Simulation summary

With BEEF-vdW on rev-vdW-DF2 geometries, we obtain for an ordered monolayer of the sulfonic acid C10H5F17O3S (R-SO3H → RSO3* + ½ H2, R = 1H,1H,2H,2H-perfluorodecyl) on pristine Cu(111) (coverage 3.64 molecules nm⁻², 2 per surface cell) (remark: not checked against measurements) a reaction energy per molecule (from the uncoated surface and the gas, negative if favourable) of -1.59 eV and a work function of the uncoated surface of 4.97 eV.